Task: estimate the r2SCAN-D4/SMD//B3LYP-D4 result for the aqueous cleavage of the Zn-O bond of Zn(OH)(H2O)2-OIn(OH)2(H2O) (a cluster model of an oxide of In, Ga, Zn or Sn, such as IGZO or ITO) by F⁻ (explicit solvation by 3 further H2O, 1 mol dm⁻³ etchant, mechanism in which the metal first coordinates the new ligand) (remark: this method missed its lab check; includes the metal's uptake of water; the metal may hold too few waters; forms with a further bridge, which can be much lower, were left out).
Answer: relative Gibbs energy of the pre-reactive complex (25 °C, separated reactants as zero) -7.9 kJ/mol, G(TS1) − G(separated reactants) for Zn–F formation at 25 °C 7.2 kJ/mol, G(intermediate) − G(separated reactants) at 25 °C (bond intact, new non-aqua ligand on the metal) -20.8 kJ/mol, G_rel(TS2) at 25 °C (Zn–O bond rupture, isolated reactants = 0) 18.0 kJ/mol and ΔG of the product complex vs. separated reactants (25 °C) 8.6 kJ/mol